DFT results

Calculations on Zr2VPt9 (space group P4/mmm, no. 123) with DFT-r2SCAN yield a N(EF) with SOC of 0.37 per eV per atom and an E_coh (SOC) of 6.05 eV atom⁻¹.
With DFT-r2SCAN, we obtain for MnAuSe4 (space group P2/m, no. 10) a formation enthalpy of -0.3 eV atom⁻¹.
Calculations on YCo2Sn2 (space group P21/m) with DFT-r2SCAN yield a N(EF) with SOC of 0.50 per eV per atom.
Calculations on C10H8Br2N2Pd (space group C2/c, no. 15) with r²SCAN+rVV10 yield a Br quadrupolar coupling magnitude of 310 MHz and a highest ν_NQR(Br) of 155 MHz.
Calculations on C8H6Cl2O2 (space group P-1) with r²SCAN+rVV10 yield a bulk modulus of 13 GPa.
Calculations on V12MnSn3 (space group Pmmm, no. 47) with DFT-r2SCAN yield a nearest-neighbour V–V distance of 2.23 Å, a first-neighbor distance r(V–Mn) of 2.60 Å and a first-neighbor distance r(V–Sn) of 2.72 Å.
With DFT-r2SCAN, we obtain for MgIn2GaSn2 (space group Ibam, no. 72) a ρ × λ (worst axis) of 27.5 ×10⁻¹⁶ Ω m².
Calculations on YMnGe (space group Pnma, no. 62) with DFT-r2SCAN yield a C11 of 173 GPa, a C12 of 42.5 GPa, a C13 of 41.1 GPa, a C22 of 162 GPa, a C23 of 55.6 GPa and a C33 of 128 GPa.
Calculations on Nb5Cr4Mn (space group P4/mmm, no. 123) with DFT-r2SCAN yield a N(EF) of 0.78 per eV per atom.
With r²SCAN+U, we obtain for PbFeO3 (space group R-3, no. 148) a μ_0M_s of 0.74 T and a DOS spin polarization at EF of -69 %.
Calculations on platinum ditelluride (PtTe2) (space group P63mc, no. 186) with r²SCAN+rVV10 yield a L* of 78, a CIELAB a* of 2, a color parameter b* of -5 and a metric chroma C*ab of 5.
Calculations on Ta8Nb21 (space group I4/m, no. 87) with DFT-r2SCAN yield a ⟨V_Bader⟩(Ta) of 18.9 Å3 and a ⟨V_Bader⟩(Nb) of 17.7 Å3.
With DFT-r2SCAN, we obtain for Nb2Co3Ir3 (space group Amm2, no. 38) a nearest-neighbour Co–Co distance of 2.57 Å, a first-neighbor distance r(Co–Ir) of 2.60 Å, a first-neighbor distance r(Nb–Ir) of 2.61 Å and a first-neighbor distance r(Nb–Co) of 2.62 Å.
With DFT-HSE06, we obtain for V3SIBr6 (space group Cm, no. 8) a maximum magnitude of the atomic-sphere moment μ(V) of 1.83 Bohr magnetons.
With DFT-r2SCAN, we obtain for MgPt2Zn2 (space group C2/m, no. 12) a real part of the dielectric function at 633 nm of -8.2 and an imaginary part of the dielectric constant at a wavelength of 633 nm of 12.
With r²SCAN+U+rVV10, we obtain for KBa2MnCl8 (space group P-1) a density of states effective mass for electrons of 7.6 m0, a CB effective density of states at room temperature of 5.3e+20 cm⁻³, an energy separation to the next conduction band of the same spin of 4.40 eV, an opposite-spin CB edge relative to the overall CB minimum of 2.42 eV, a hole effective mass of 3.4 m0 and a density of states effective mass of holes of 3.2 m0.
Calculations on Ti5SiSb2 (space group I4/mcm, no. 140) with DFT-r2SCAN yield a mean ε2 over 800–2500 nm (interband only, no Drude term) of 36.
Calculations on Li3Y2BiSe6 (space group C2/m, no. 12) with DFT-r2SCAN yield an E_hull of 4 meV per atom, a cohesion energy of 4.11 eV atom⁻¹, a mass per unit volume of 5.17 g/cm^3 and a formation energy with SOC of -1.549 eV atom⁻¹.
With r²SCAN+rVV10 shifted to the HSE06 gap, we obtain for K2Na4BiSb (space group P-6m2, no. 187) a static refractive index n(0) of 3.01, an electronic part of the relative permittivity (εel) of 9.05, a refractive index at 589 nm of 3.92, a zero-frequency electronic birefringence Δn(0) of 0.234, a Δn at 589 nm of 1.874 and a lowest photon energy with direct absorption coefficient α_dir ≥ 1 μm⁻¹ of 0.57 eV.
Calculations on TaV2Ge6 (space group C222, no. 21) with DFT-r2SCAN yield a magnitude of the V spin magnetic moment with spin-orbit coupling of 0.41 Bohr magnetons and a total spin moment (SOC included) of 0.79 μB per formula unit.
Calculations on KTaCl2F4 (space group P42/mcm) with DFT-r2SCAN yield an electron band mass of 13.00 m0.
With DFT-HSE06, we obtain for BaZnH4 (space group I41/amd, no. 141) a theoretical smallest direct gap of 3.41 eV and a theoretical Eg (with SOC) of 2.94 eV.
With DFT-r2SCAN, we obtain for La3Au7Ga4 (space group C2/m) a partial DOS of La 5d states at EF per eV and La atom of 0.88, a partial DOS of La 4f states at EF per eV and La atom of 0.10, a partial DOS of Au 5d states at EF per eV and Au atom of 0.11, a partial DOS of Ga 4s states at EF per eV and Ga atom of 0.052 and a partial DOS of Ga 4p states at EF per eV and Ga atom of 0.66.
With DFT-r2SCAN, we obtain for Y6CoS4 (space group Cmcm) a local magnetic moment on Co of 1.61 Bohr magnetons.
With r²SCAN+U, we obtain for KMnF3 (space group Pnma) a net magnetic moment μ of 0.0 μB per atom.
Calculations on LiAgGaBr5 (space group C2/c, no. 15) with r²SCAN+rVV10 yield an in-plane me* of 0.40 m0, a density of states effective mass for electrons of 0.39 m0, a CB effective density of states at room temperature of 6.1e+18 cm⁻³, a gap to the next-higher conduction band of 0.41 eV, a hole effective mass of 3.1 m0 and a hole effective mass parallel to the layers of 4.6 m0.
With DFT-r2SCAN, we obtain for Ba5Al5Ge (space group P-6m2, no. 187) an unscreened Drude ħω_p of 2.18 eV, an unscreened plasma energy (minimum over polarisation directions) of 1.95 eV, an energy of the lowest-lying plasmon of 9.74 eV, a solar absorptivity of the opaque material of 49 %, a VLT (10 nm film) of 27 % and a hyperbolic bandwidth of 0.00 eV.
With r²SCAN shifted to the HSE06 gap, we obtain for Ba2PaPuO6 (space group P21/c, no. 14) a RI at 589 nm (19° from the c axis) of 2.06, a b-axis refractive index at 589 nm of 2.09 and a principal refractive index at 589 nm (16° from a) of 2.10.
Calculations on FrPt2S3 (space group R-3m, no. 166) with r²SCAN+rVV10 yield an ab-plane hole mass of 1.7 m0 and a c-axis hole effective mass of 3.5 m0.
Calculations on Ti8C3As2N3 (space group P-3m1) with DFT-r2SCAN yield a hyperbolic bandwidth of 0.00 eV and a mean ε2 over 800–2500 nm (interband only, no Drude term) of 49.
Calculations on Ca2ScPt3Si4 (space group P-4m2, no. 115) with DFT-r2SCAN yield a first-neighbor distance r(Pt–Si) of 2.43 Å, a first-neighbor distance r(Sc–Si) of 2.64 Å and a first-neighbor distance r(Ca–Si) of 3.14 Å.
With DFT-r2SCAN, we obtain for Ca8Au2In (space group C2/m, no. 12) an ε″ (interband, 0.5 eV) of 73, an ε″ (interband, 0.75 eV) of 54, an ε″ (interband, 1 eV) of 36, an ε″ (interband, 1.25 eV) of 26, an ε″ (interband, 1.5 eV) of 17 and an ε″ (interband, 2 eV) of 9.5.